DFT results

* cleavage of the Si–O bond by aqueous H2PO4⁻ in the SiF3-OSiH3 cluster model of SiO2, 3 additional explicit water molecules, 1 M etchant, associative mechanism: PBE0-D3(BJ)/SMD//B3LYP-D4 (remark: this method missed its lab check; the change with temperature is unreliable) log10 of the pseudo-first-order Eyring rate constant per bond in s⁻¹ at 80 °C and 1 mol/L etchant 7.6, log10 of the pseudo-first-order Eyring rate constant per bond in s⁻¹ at 160 °C and 1 mol/L etchant 7.0
* gaseous CO2, name: carbon dioxide: binary-encounter-Bethe (BEB) theory on Hartree-Fock orbitals with an ωB97M-V threshold (remark: not checked against measurements) total ionization cross section at an incident electron energy of 200 eV 3.36 Å², total ionization cross section at an incident electron energy of 500 eV 2.16 Å², total ionization cross section at an incident electron energy of 1000 eV 1.36 Å²
* hydroxyl-covered monoclinic HfO2(-111) with OH densities of 2.3 nm⁻² (terminal) and 2.3 nm⁻² (bridging), C atom (in C3H9Si; bonded to 3 H and Si; one of 3 alike) of reacted SiMe3(OMe) (split into C3H9Si (on O) and CH3O (on Hf)), adsorbed at an areal density of 0.76/nm²: PBEsol ΔSCF on r2SCAN+rVV10 geometries (remark: its lab check passed, but had no case like this; other products may be lower) C 1s core ionization energy (relative to the vacuum level of the surface with no adsorbate, calibrated using one experimental peak) 289.30 eV
* O-covered Ir(111) (0.25 ML, fcc sites, 2×2), C atom (in C5MoO5; bonded to O and Mo; C-O 1.14 Å, C-Mo 2.00 Å; one of 2 alike) of reacted Mo(CO)6 (split into C5MoO5 (on Ir and O) and CO (on Ir)), adsorbed at an areal density of 0.98/nm²: r2SCAN on r2SCAN+rVV10 geometries (remark: other products may be lower) Bader atomic charge q(C) in the electronic ground state 0.95 e, Bader charge of C with the core hole (hole charge included) 0.34 e, Bader electron gain ΔN of the adsorbate in response to core ionization (overestimates the transferred charge) 0.94, range of initial-state C 1s core-level shifts among like atoms (max − min) 0.16 eV
* thermal ALD of Mo3Si on Si-terminated Mo3Si(110) from MoH2Cp2, then SiH4, then H2, doses: 10 Pa for 2 s then 100 Pa for 10 s then 100 Pa for 10 s, with 5 s purges: a mean-field microkinetic model on RPBE//rev-vdW-DF2 (worse than guessing on published processes) (remark: this model missed its lab check; growth from the precursor alone may be false; the model has no sink for the precursor's carbon, so any that stays limits growth; no growth of Mo3Si; that may be false, as this functional puts deposition too far uphill) net Mo GPC at 100 °C 0.00 atoms/nm², net Si GPC at 100 °C 0.00 atoms/nm², net Mo GPC at 200 °C 0.00 atoms/nm², net Si GPC at 200 °C 0.00 atoms/nm²
* orthorhombic SiTi (space group Pnma), N interstitial, energetically preferred site, N with 4 Ti and 2 Si neighbors, referenced to N2 gas: r2SCAN meta-GGA (remark: not checked against measurements) solution energy without ZPE correction 0.55 eV, dissolution energy including zero-point vibrational energy 0.55 eV
* ZnEt2 adsorbed on hydroxylated bixbyite Y2O3(111), with 3.1 bridging OH per nm², coverage 0.52 per nm², intact: r2SCAN+rVV10 length of the shortest adsorbate-to-surface C-Y bond 2.93 angstrom, length of the shortest adsorbate-to-surface Zn-O bond 2.03 angstrom, largest Δd(Zn-C) on adsorption 0.079 angstrom
* Si_Hf–V_O pair at the 180° domain wall lying in the (010) plane of the polar o-phase (Pca2₁) of Hf0.5Zr0.5O2, Pbca-like wall with tetragonal mode reversed and polar layers in registry, layered cation order along c, q = 0, defect pair at (0, 0, 0) and (0.25, -0.25, 0.25) in the nonpolar parent cell, 3-fold coordinated O site, one pair per 53 Å² of wall, wall motion with O passing through the cation plane: r2SCAN on r2SCAN+rVV10 geometries (remark: not checked against measurements; the defect partly reverses its neighbours; a lower path may be missing; an upper bound) activation energy of the single wall step that crosses the defect, taken in the easier direction 0.418 eV, barrier to the wall stepping through the defect in the less favorable direction 0.984 eV, overall energy barrier for the domain wall to pass the defect, easier direction 1.721 eV, Ea for domain-wall motion past the defect (overall, hard direction) 1.721 eV
* MoBr adsorbate on the silicon-terminated (112) face of tetragonal-phase MoSi2: rev-vdW-DF2 net QTAIM charge on the adsorbate -0.03 e, work function shift on adsorption at 1 adsorbate per 1.24 nm² 0.33 eV, ω_max of the adsorbate (harmonic) 292 cm-1
* quartz (O2Si) (space group P3221), defect pair of C on the Si site and Al on the Si site, charge -1, atom: O with 1 C at 1.32 Å and 1 Al at 1.77 Å, 1.3 Å from the defect: HSE06 ΔSCF on r2SCAN geometries (remark: such values missed their lab check) O 1s binding energy shift with respect to the pristine bulk -1.48 eV
* gaseous Ge(SiMe3)Cl3, name: trichloro(trimethylsilyl)germane: PBE0-D3(BJ)//ωB97X-D3(BJ) vertical ionisation energy (VIE) 9.66 eV
* cubic AsGa (space group F-43m), (111) coherent twin boundary, rotation twin, stretched equally by 2% along both in-plane directions: LDA on r2SCAN geometries (remark: not checked against measurements) fault energy per unit area 31.9 mJ/m²
* gas-phase electron-impact dissociative ionization e + TaO2I → TaO2⁺ + I + 2e: PBE0-D3(BJ)//ωB97X-D3(BJ) (remark: not checked against measurements) thermochemical onset at 0 K 11.89 eV
* the Si adatom on Si-terminated C40 VSi2(10-12), ideal cut, lowest-energy termination: RPBE (remark: not checked against measurements; uses lower magnetic states in which it wasn't relaxed; this ideal face wouldn't be stable in equilibrium) 300 °C effective formation energy referred to the bulk crystal at stoichiometry 0.04 eV
* H/Si(110) (H-capped everywhere but the reacting site), band of the bend of SiH bonded to Ge and two Si (2 modes per cell) at the reacting site after the step Cl* + H* → HCl(g) (at two bonded surface atoms (Ge-Cl and Ge-H)), 1.3 nm² surface cell: DFT (PBEsol) (remark: the product may have lower forms) ω_harm (intensity-weighted mean) 578 cm-1
* the gas-phase dissociative electron attachment e⁻ + RhCp2 → RhCp⁻ + Cp: r2SCAN-D4//ωB97X-D3(BJ) (remark: not checked against measurements) thermochemical onset at 0 K 3.06 eV